NaGaCl4 [P2_12_12_1, no. 19] by r²SCAN+rVV10 -> rigidity modulus 8.2 GPa, Young's modulus E 21.0 GPa, Poisson's ratio ν 0.29, D_calc 2.61 g/cm3, bulk modulus under hydrostatic loading 16.5 GPa, AU 0.10
AgAl2Se4 [I-4, no. 82] by r²SCAN+rVV10 -> heat of formation -0.67 eV per atom
BaAg2SiTe2Se2 [C2] by r²SCAN + spin-orbit coupling -> spin-splitting energy ΔE (VB) 1 meV, valence-band linear Rashba/Dresselhaus spin-splitting coefficient 0.15 eV Å, CB spin splitting 6 meV, conduction-band spin-splitting constant α 0.25 eV Å
KAuS [Cmcm] by r²SCAN+rVV10 -> bulk modulus K 22 GPa